formula & system & method & remark & surface reaction energy ΔE, each adsorbate in its own cell [eV] \\
\hline
dissociation of adsorbed N2O into adsorbed N2 and O on Rh(111) at an EtCp precoverage of 1.9 nm⁻² & surface cell area 1.57 nm² & RPBE//rev-vdW-DF2 & not checked against measurements & -2.57 \\
the reaction Ir(Cp)* + O* → Ir(cyclo[CCHCHCHCH])* + OH* on Ir(100) & - & r2SCAN+rVV10//rev-vdW-DF2 & this method puts whole depositions too far uphill; an adsorbate's ring lies on the surface, and has nearly left its metal & 0.04 \\